Calculated properties

trigonal TaWAl10 (#149) was studied in EAM (force field), where its cell volume per atom equals 16.8 Å3/atom.